{"compound": "ordered MgTe0.5S0.5", "space_group": "I-42d", "system": "(110) facet, outermost layer Mg, subsurface TeS", "method": "r2SCAN+rVV10", "direction-averaged surface stress (tensile positive) [N/m]": 0.1}